At the r2SCAN+U level, Mn5Cu3LiO12 (space group I212121) shows a FM stabilisation energy against the most favourable competing order of 16 meV per magnetic atom. According to r2SCAN, Mn3CSb (space group R-3m) has a FM stabilisation energy against the most favourable competing order of -185 meV per magnetic atom. According to r2SCAN+rVV10, Ta2Se5 (space group C2/m) (remark: the magnetic order is undecided) has a FM stabilisation energy against the most favourable competing order of 0.0 meV per magnetic atom. At the r2SCAN level, TiCu2O4 (space group Imma) shows a FM stabilisation energy against the most favourable competing order of 14.8 meV per magnetic atom. According to r2SCAN+U, Hf2FeCuO6 (space group P21/c) has a FM stabilisation energy against the most favourable competing order of -139 meV per magnetic atom. At the r2SCAN level, Cr2TaC2P (space group P63/mmc) shows a FM stabilisation energy against the most favourable competing order of 29 meV per magnetic atom. According to r2SCAN+U, OsCrO4 (space group I41md) has a FM stabilisation energy against the most favourable competing order of -54 meV per magnetic atom. At the r2SCAN+rVV10 level, YNbPd2Se5 (space group Pmm2) shows a FM stabilisation energy against the most favourable competing order of -5 meV per magnetic atom. According to r2SCAN, Ti5Li2Se8 (space group C2/m) has a FM stabilisation energy against the most favourable competing order of -6 meV per magnetic atom. At the r2SCAN+rVV10 level, chromium(III) hydride (CrH3) (space group R-3c) shows a FM stabilisation energy against the most favourable competing order of -172 meV per magnetic atom. At the r2SCAN level, Al2Be3Rh4Co2 (space group I4/mmm) (remark: the magnetic order is undecided) shows a FM stabilisation energy against the most favourable competing order of -3 meV per magnetic atom. According to r2SCAN, InMo(BO3)2 (space group C2/c) has a FM stabilisation energy against the most favourable competing order of -15 meV per magnetic atom. At the r2SCAN level, Re2TcO6 (space group P-31m) shows a FM stabilisation energy against the most favourable competing order of -55 meV per magnetic atom. At the r2SCAN level, YFeOs (space group Imma) shows a FM stabilisation energy against the most favourable competing order of 64 meV per magnetic atom. At the r2SCAN level, CrY (space group Pm-3m) shows a FM stabilisation energy against the most favourable competing order of -379 meV per magnetic atom. At the r2SCAN+rVV10 level, RhCoFeSbAs4 (space group Cc) shows a FM stabilisation energy against the most favourable competing order of -63 meV per magnetic atom. At the r2SCAN level, NiPd11Tl4H3 (space group Pmmm) (remark: the magnetic order is undecided) shows a FM stabilisation energy against the most favourable competing order of 1 meV per magnetic atom. According to r2SCAN+rVV10, GdIBr (space group R3m) (remark: the magnetic order is undecided) has a FM stabilisation energy against the most favourable competing order of 0.0 meV per magnetic atom. According to r2SCAN, Gd2MoO5 (space group C2/m) (remark: the magnetic order is undecided) has a FM stabilisation energy against the most favourable competing order of -5 meV per magnetic atom. According to r2SCAN+U, Fe3O4 (space group P21/m) has a FM stabilisation energy against the most favourable competing order of -171 meV per magnetic atom. According to r2SCAN, Na2CoSn5 (space group C2) has a FM stabilisation energy against the most favourable competing order of -5 meV per magnetic atom. At the r2SCAN level, Mn6TaTi (space group Pmm2) shows a FM stabilisation energy against the most favourable competing order of -35 meV per magnetic atom. At the r2SCANh level, Mn5Mg6Li27N22 (space group P1) (remark: the magnetic order is undecided) shows a FM stabilisation energy against the most favourable competing order of 5 meV per magnetic atom. At the r2SCAN+rVV10 level, Rh3MnSb4 (space group C2/m) shows a FM stabilisation energy against the most favourable competing order of -42 meV per magnetic atom. According to r2SCAN, AuPtAgO2 (space group P2/m) (remark: the magnetic order is undecided) has a FM stabilisation energy against the most favourable competing order of 1 meV per magnetic atom.